DFT-PBEsol predicts that a substitutional nitrogen impurity at the oxygen site (site 1 of 4) in Fe1 K1 La1 O6 Ta1 (space group No. 99) (doped with 8.33% nitrogen) (remark: not the ground state) has an a-axis length of 3.935 Å, a c of 7.753 Å, a doped-site bond distance d_avg, averaged over the 2 nearest neighbours of 1.947 Å and a relative variation of the volume per atom of -1.393 %.

DFT-PBE gives Re1 S1 Te1 (space group No. 216) (remark: doubtful: the gap is so narrow that the bands may be crossed or inverted) a calculated VBM–CBM gap of 0.13 eV.

DFT-PBE predicts that the (100) surface of Ti2GeSi3 (space group C2) (6.4 Å film) has a mean nearest-neighbour distance of 2.559 Å, an extent of the slab's atomic coordinates along the surface normal of 4.527 Å and a shortest interatomic distance of 2.521 Å.

DFT-PBE predicts that neutral antisite phosphorus on the arsenic sublattice (site 2 of 3) in a sheet of As1 P1 Si2 (36-atom supercell, elemental reference states) has an E_form of -0.19 eV.